DFT results

When the gas-phase dissociation Ga(NEtMe)2 → Ga(NEtMe) + NEtMe is calculated with r2SCAN-D4//ωB97X-D3(BJ) (remark: not checked against measurements), the bond dissociation energy D_0 is 1.01 eV.